copper(I) sulfide (Cu2S) in P43212 / r²SCAN+rVV10 / formation energy: -0.20 eV per atom; vs experimental value: Cu2S (phase not stated): formation enthalpy = -79.5 kJ/mol, or -0.275 eV/atom